Computed values

At the r2SCAN+rVV10 level, MgZn3Sn4As8 [P1] shows an electron band mass of 0.04 m_e.